Within PBEsol + non-self-consistent spin-orbit coupling on rescaled r2SCAN geometries, a free-standing 1.09 nm thick (110) film of Ir (Fm-3m) (8 atomic layers, with 9.5 N atoms/nm² adsorbed in an ordered layer on the top face, 300 K, current along [1-10]) (remark: not checked against measurements; for the clean film: a lower magnetic state may have been missed; for the clean film: functionals differ widely on its moments) is found to have a ratio to the clean film's ballistic conductance (along the same crystal direction) of 0.988.